{"compound": "La2CoGeO6", "space_group": "R-3", "method": "r²SCAN+U", "field gradient Vzz (O) [×10²¹ V/m²]": 6.28, "field gradient's asymmetry (O)": 0.28, "quadrupole coupling size (O) [MHz]": 3.89, "highest NQR line (O) [MHz]": 1.15}
{"compound": "CrRhSbO₆", "space_group": "P4₂nm, no. 102", "method": "r²SCAN+U", "field gradient Vzz (Sb) [×10²¹ V/m²]": 6.09, "field gradient's asymmetry (Sb)": 0.38, "quadrupole coupling size (Sb) [MHz]": 79.9, "highest NQR line (Sb) [MHz]": 23.3}
{"compound": "Ca₃NiP₂", "space_group": "Pnma, no. 62", "method": "r2SCAN", "field gradient Vzz (Ni) [×10²¹ V/m²]": 13.8, "field gradient's asymmetry (Ni)": 0.20, "quadrupole coupling size (Ni) [MHz]": 53.9, "highest NQR line (Ni) [MHz]": 27.2}
{"compound": "Al₄SnSe₇", "space_group": "Pmn2₁, no. 31", "method": "r²SCAN+rVV10", "field gradient Vzz (Sn) [×10²¹ V/m²]": -13.4, "field gradient's asymmetry (Sn)": 0.63}
{"compound": "Zr₂NiRuSb₂", "space_group": "I4̄2d, no. 122", "method": "r2SCAN", "field gradient Vzz (Sb) [×10²¹ V/m²]": -6.57, "field gradient's asymmetry (Sb)": 0.95, "quadrupole coupling size (Sb) [MHz]": 86.3, "highest NQR line (Sb) [MHz]": 23.0}
{"compound": "CsTlTiCl₆", "space_group": "P312, no. 149", "method": "r²SCAN+rVV10", "field gradient Vzz (Cs) [×10²¹ V/m²]": 0.45, "field gradient's asymmetry (Cs)": 0.00, "quadrupole coupling size (Cs) [MHz]": 0.037, "highest NQR line (Cs) [MHz]": 0.008, "field gradient Vzz (Tl) [×10²¹ V/m²]": 7.90, "field gradient's asymmetry (Tl)": 0.00}
{"compound": "ScZrS", "space_group": "P4/nmm, no. 129", "method": "r2SCAN", "field gradient Vzz (Sc) [×10²¹ V/m²]": -2.44, "field gradient's asymmetry (Sc)": 0.00, "quadrupole coupling size (Sc) [MHz]": 13.0, "highest NQR line (Sc) [MHz]": 2.79, "field gradient Vzz (Zr) [×10²¹ V/m²]": -4.75, "field gradient's asymmetry (Zr)": 0.00}
{"compound": "Rb2AuSb", "space_group": "Cmcm", "method": "r²SCAN+rVV10", "field gradient Vzz (Rb) [×10²¹ V/m²]": -1.60, "field gradient's asymmetry (Rb)": 0.52, "quadrupole coupling size (Rb) [MHz]": 5.17, "highest NQR line (Rb) [MHz]": 2.70, "field gradient Vzz (Sb) [×10²¹ V/m²]": -14.4, "field gradient's asymmetry (Sb)": 0.06}
{"compound": "LaCo₂Al₅", "space_group": "Immm, no. 71", "method": "r2SCAN", "field gradient Vzz (La) [×10²¹ V/m²]": 13.7, "field gradient's asymmetry (La)": 0.14, "quadrupole coupling size (La) [MHz]": 68.1, "highest NQR line (La) [MHz]": 14.6, "field gradient Vzz (Co) [×10²¹ V/m²]": -1.15, "field gradient's asymmetry (Co)": 0.41}
{"compound": "Sc2W2C3", "space_group": "C2/m", "method": "r2SCAN", "field gradient Vzz (Sc) [×10²¹ V/m²]": 1.59, "field gradient's asymmetry (Sc)": 0.04, "quadrupole coupling size (Sc) [MHz]": 8.44, "highest NQR line (Sc) [MHz]": 1.81, "field gradient Vzz (W) [×10²¹ V/m²]": -41.5, "field gradient's asymmetry (W)": 0.48}
{"compound": "La2CoIrO6", "space_group": "P21/c", "method": "r²SCAN+U", "field gradient Vzz (La) [×10²¹ V/m²]": -8.05, "field gradient's asymmetry (La)": 0.89, "quadrupole coupling size (La) [MHz]": 40.1, "highest NQR line (La) [MHz]": 7.87, "field gradient Vzz (Co) [×10²¹ V/m²]": 9.85, "field gradient's asymmetry (Co)": 0.10}
{"compound": "MnPtGeO₆", "space_group": "P3̄1c, no. 163", "method": "r²SCAN+U", "field gradient Vzz (Mn) [×10²¹ V/m²]": -0.039, "field gradient's asymmetry (Mn)": 0.00, "quadrupole coupling size (Mn) [MHz]": 0.313, "highest NQR line (Mn) [MHz]": 0.094, "field gradient Vzz (Ge) [×10²¹ V/m²]": 0.79, "field gradient's asymmetry (Ge)": 0.00}
{"compound": "ordered Ba₀.₅Ca₀.₅InSn", "space_group": "P3̄m1, no. 164", "method": "r2SCAN", "field gradient Vzz (Sn) [×10²¹ V/m²]": 2.08, "field gradient's asymmetry (Sn)": 0.00}
{"compound": "Cu2TeSeS2", "space_group": "Cmc21", "method": "r2SCAN", "field gradient Vzz (Cu) [×10²¹ V/m²]": 4.53, "field gradient's asymmetry (Cu)": 0.25, "quadrupole coupling size (Cu) [MHz]": 24.1, "highest NQR line (Cu) [MHz]": 12.2, "field gradient Vzz (Te) [×10²¹ V/m²]": -37.6, "field gradient's asymmetry (Te)": 0.40}
{"compound": "Ni₆Cu₂N", "space_group": "Fm3̄m, no. 225", "method": "r2SCAN", "field gradient Vzz (Ni) [×10²¹ V/m²]": 5.72, "field gradient's asymmetry (Ni)": 0.00, "quadrupole coupling size (Ni) [MHz]": 22.4, "highest NQR line (Ni) [MHz]": 11.2, "field gradient Vzz (Cu) [×10²¹ V/m²]": 0.00, "field gradient Vzz (N) [×10²¹ V/m²]": 0.00}
{"compound": "CeTh2N4", "space_group": "Pbam", "method": "r2SCAN", "field gradient Vzz (Ce) [×10²¹ V/m²]": 21.2, "field gradient's asymmetry (Ce)": 0.21, "field gradient Vzz (Th) [×10²¹ V/m²]": -31.7, "field gradient's asymmetry (Th)": 0.57, "quadrupole coupling size (Th) [MHz]": 2381, "highest NQR line (Th) [MHz]": 676}